{"compound": "Ti", "system": "(10-10) film, about 13 Å thick, with Al for the outermost Ti", "method": "LDA", "average distance from each atom to its closest neighbor [angstrom]": 2.646, "thickness t measured between outermost atomic centres [angstrom]": 11.15, "nearest-neighbor distance between a substituted site and the rest of the film [angstrom]": 2.793}
{"compound": "(110) zinc-blende Sn0.5Ge0.5 surface", "system": "6.6 Å film, hydrogen-capped", "method": "PW91", "ionisation energy [eV]": 4.73}
{"compound": "ordered Sc0.4In0.2Al0.4N", "space_group": "R-3m, No. 166", "system": "Zn_{Al}, 1 in 8", "method": "PBE", "calculated max. energy gap near EF [eV]": 0.857, "calculated E_LUMO − E_HOMO [eV]": 0.000}
{"compound": "Nb1 Si4 Ti1", "space_group": "Amm2, No. 38", "method": "PET-MAD-S 1.6 (machine-learned potential)", "remark": "without LO-TO splitting", "highest optical phonon frequency at Γ [cm⁻¹]": 459}
{"compound": "Ag1 Co1", "space_group": "P4/mmm, No. 123", "method": "PBEsol", "calculated band gap [eV]": 0.00}
{"compound": "Br6 Pb1 Zr1", "space_group": "P312, No. 149", "system": "free-standing 2D crystal, 2 layers", "method": "LDA", "calculated band gap [eV]": 2.60}
{"compound": "Al1 Cu1", "space_group": "R-3m, No. 166", "system": "neutral Cu_{Al}, 32-atom cell", "method": "PBE", "mean outward NN displacement Δr around the defect [angstrom]": -0.020, "maximum atomic displacement in the host lattice [angstrom]": 0.054}
{"compound": "(11-20) Be1 S1 Se2 Zn2 surface", "space_group": "P3m1, No. 156", "system": "7.6 Å film", "method": "r²SCAN+D4", "ionisation energy [eV]": 6.15}
{"compound": "Al2O3", "space_group": "R3m", "system": "neutral Al vacancy (5-fold site), 35-atom cell, O-rich", "method": "r2SCAN", "E_f [eV]": 4.05}
{"compound": "S2 Se1 Zn3", "space_group": "P3m1, No. 156", "method": "PBEsol", "length of lattice vector a [angstrom]": 3.854, "c [angstrom]": 9.450}
{"compound": "Ge3Si3N8", "space_group": "P-6", "system": "Al substituting for Ge, 16.7% Al", "method": "r²SCAN+rVV10", "remark": "doubtful: the moment doesn't fit the electron count, so bands are partly filled on this k-mesh", "calculated max. energy gap near EF [eV]": 3.531, "calculated E_LUMO − E_HOMO [eV]": 0.000}
{"compound": "CoNiSi4", "space_group": "R-3m", "system": "(11-20) surface, 5.7 Å film", "method": "LDA", "remark": "doubtful: it includes the strain energy of another functional's geometry", "surface energy γ [J/m^2]": 1.98}
{"compound": "AlGa5As6", "space_group": "Cm", "system": "neutral F interstitial, 36-atom cell, from the pure elements", "method": "PBE", "E_f [eV]": -2.09}
{"compound": "(010) ordered In0.2Ga0.4Al0.4As surface", "space_group": "Cm, No. 8", "system": "4.1 Å film", "method": "PBE", "CBM depth below vacuum [eV]": 3.64}
{"compound": "In2 N4 Sc1 Y1", "space_group": "R-3m, No. 166", "method": "MACE-MPA-0 (machine-learned potential)", "bulk modulus [GPa]": 136}
{"compound": "AlGaAs2", "space_group": "Cm", "system": "Hg substituting for Ga (site 3 of 3), 1 in 9", "method": "PBEsol", "remark": "doubtful", "cell spin magnetic moment [μB]": 0.210, "maximum local spin moment [μB]": 0.021}
{"compound": "SbAs", "space_group": "R3m", "system": "neutral As vacancy, 32-atom cell", "method": "r2SCAN", "near-Fermi-level density of states (DOS, window half-width ≈ 0.4 eV) [states/eV per atom]": 0.263}
{"compound": "(001) rock-salt strontium sulfide surface", "system": "17.9 Å film", "method": "PW91", "ionisation energy [eV]": 4.59}
{"compound": "Al3 B3 Ga2 N8", "space_group": "Pm, No. 6", "method": "HSE06", "calculated band gap [eV]": 4.92}
{"compound": "CrNbO4", "space_group": "I41md", "method": "HSE03", "net spin moment [μB/atom]": 0.50}
{"compound": "(001) rock-salt zirconium nitride surface", "space_group": "Fm-3m, No. 225", "system": "9.1 Å film", "method": "PBE", "electron work function [eV]": 2.12, "measured": "ZrN (Fm-3m): work function 3.9 eV"}
{"compound": "Al6 As3 P2 Sb1", "space_group": "Cm, No. 8", "method": "r2SCAN", "remark": "doubtful: it includes the strain energy of another functional's geometry", "alloy formation enthalpy from the R3m parent compounds Al2PAs and Al2SbAs [meV per atom]": 2.243}
{"compound": "(010) Ge1 Si1 Ti1 surface", "space_group": "P2_1/c, No. 14", "system": "7.3 Å film", "method": "PBEsol", "average distance from each atom to its closest neighbor [angstrom]": 2.502, "film thickness t from the outermost nuclear positions [angstrom]": 6.346, "minimum nearest-neighbour distance [angstrom]": 2.411}
{"compound": "Al10 Mo1 Ti1", "space_group": "P312, No. 149", "system": "Hg_{Al} (site 4 of 5), 1 in 30", "method": "PBEsol", "remark": "doubtful", "near-Fermi-level density of states (DOS, window half-width ≈ 0.4 eV) [states/eV per atom]": 0.520}